Simulation summary

Compound	Symmetry	Theory	Elastic tensor component C$_{13}$ [GPa]	Elastic tensor component C$_{33}$ [GPa]	Elastic tensor component C$_{44}$ [GPa]	Poisson's ratio (Voigt–Reuss–Hill average)	Speed of sound (longitudinal, polycrystalline) [km/s]	Polycrystalline transverse sound velocity [km/s]
Li1 Na1 S4 V2	P$\bar{3}$m1, no. 164	PBEsol	39.22	152.7	50.61	0.221	6.747	4.039